Computed values

formula & space group & case & theory & remark & result \\
\hline
beta-gallia & C2/m & substitutional nitrogen on the oxygen site (N(O)), oxygen site having 3 gallium neighbours, mean distance 1.91 Å, excess of spin-up over spin-down worth 0 μB at charge +3 and 1 μB at charge +2, charge +3 relaxed to a metastable form & r2SCAN & one charge is never the lowest (negative U); a lower electronic state was found; one charge would lose its carrier to a band; such values missed their lab check & energy of the effective phonon mode at charge +3, 1D configuration coordinate for the +3/+2 transition 31 meV; E(q = +2, Req of q = +3) − E(q = +2, Req of q = +2) 1.34 eV; Huang–Rhys factor S for relaxation in charge state +2 from the geometry of charge state +3 35; energy of the effective phonon mode at charge +2, 1D configuration coordinate for the +3/+2 transition 33 meV; 0 K emission peak width (FWHM) for capture of a CBM electron by the +3 charge state 0.58 eV \\
monoclinic HfO2 & P21/c & Si on Hf's site, net spin 1 μB at charge +1 and 0 μB at charge 0 & HSE06 & such values missed their lab check & energy of the effective phonon mode at charge +1, 1D configuration coordinate for the +1/0 transition 28 meV; E(q = 0, Req of q = +1) − E(q = 0, Req of q = 0) 1.66 eV; Huang–Rhys factor S for relaxation in charge state 0 from the geometry of charge state +1 48; energy of the effective phonon mode at charge 0, 1D configuration coordinate for the +1/0 transition 31 meV; 0 K emission peak width (FWHM) for capture of a CBM electron by the +1 charge state 0.64 eV \\
β-silicon nitride & - & substitutional gallium on the silicon site (Ga(Si)), N↑ − N↓ equivalent to 1 μB at q = 0 and 0 μB at q = -1 & HSE06 & such values missed their lab check & energy of the effective phonon mode at charge 0, 1D configuration coordinate for the 0/-1 transition 52 meV; E(q = -1, Req of q = 0) − E(q = -1, Req of q = -1) 0.87 eV; Huang–Rhys factor S for relaxation in charge state -1 from the geometry of charge state 0 12; energy of the effective phonon mode at charge -1, 1D configuration coordinate for the 0/-1 transition 63 meV; 0 K emission peak width (FWHM) for capture of a CBM electron by the 0 charge state 0.62 eV \\
baddeleyite (zirconium oxide) & - & substitutional calcium on the zirconium site (Ca(Zr)), N↑ − N↓ equivalent to 1 μB at q = -1 and 0 μB at q = -2 & HISS & one charge is never the lowest (negative U); such values missed their lab check & energy of the effective phonon mode at charge -1, 1D configuration coordinate for the -1/-2 transition 39 meV; E(q = -2, Req of q = -1) − E(q = -2, Req of q = -2) 1.50 eV; Huang–Rhys factor S for relaxation in charge state -2 from the geometry of charge state -1 32; energy of the effective phonon mode at charge -2, 1D configuration coordinate for the -1/-2 transition 42 meV; 0 K emission peak width (FWHM) for capture of a CBM electron by the -1 charge state 0.62 eV \\
quartz (silicon dioxide) & P3221 & oxygen self-interstitial (O(i)), total spin moment of 1 μB in the +1 charge state and 0 μB in the 0 charge state, with a metastable structure in the +1 charge state & HSE06 & such values missed their lab check & energy of the effective phonon mode at charge +1, 1D configuration coordinate for the +1/0 transition 35 meV; E(q = 0, Req of q = +1) − E(q = 0, Req of q = 0) 1.95 eV; Huang–Rhys factor S for relaxation in charge state 0 from the geometry of charge state +1 44; energy of the effective phonon mode at charge 0, 1D configuration coordinate for the +1/0 transition 40 meV; 0 K emission peak width (FWHM) for capture of a CBM electron by the +1 charge state 0.76 eV \\
GaN (gallium(III) nitride) & - & substitutional zinc on the gallium site (Zn(Ga)), N↑ − N↓ equivalent to 1 μB at q = 0 and 0 μB at q = -1 & HISS & such values missed their lab check & energy of the effective phonon mode at charge 0, 1D configuration coordinate for the 0/-1 transition 26 meV; E(q = -1, Req of q = 0) − E(q = -1, Req of q = -1) 0.95 eV; Huang–Rhys factor S for relaxation in charge state -1 from the geometry of charge state 0 23; energy of the effective phonon mode at charge -1, 1D configuration coordinate for the 0/-1 transition 38 meV; 0 K emission peak width (FWHM) for capture of a CBM electron by the 0 charge state 0.47 eV \\
monoclinic InGaZnO4 (IGZO) & P2/m & vacancy–vacancy defect pair (V(O)–V(In)), ordered cation sublattice, sites In(6 O, d̄ = 2.19 Å) and O(3 In + 1 Zn, d̄ = 2.12 Å), M = 2 μB at q = +1 and 1 μB at q = 0 & HSE06 & one charge is never the lowest (negative U); such values missed their lab check & energy of the effective phonon mode at charge +1, 1D configuration coordinate for the +1/0 transition 24 meV; E(q = 0, Req of q = +1) − E(q = 0, Req of q = 0) 1.26 eV; Huang–Rhys factor S for relaxation in charge state 0 from the geometry of charge state +1 38; energy of the effective phonon mode at charge 0, 1D configuration coordinate for the +1/0 transition 29 meV \\
corundum (aluminium oxide) & - & interstitial gold (Au(i)), N↑ − N↓ equivalent to 0 μB at q = +5 and 1 μB at q = +4 & r2SCAN & the same atoms are lower as another defect; one charge is never the lowest (negative U); an unsure charge correction; one charge would lose its carrier to a band; such values missed their lab check & energy of the effective phonon mode at charge +5, 1D configuration coordinate for the +5/+4 transition 60 meV; E(q = +4, Req of q = +5) − E(q = +4, Req of q = +4) 1.37 eV; Huang–Rhys factor S for relaxation in charge state +4 from the geometry of charge state +5 21; energy of the effective phonon mode at charge +4, 1D configuration coordinate for the +5/+4 transition 58 meV \\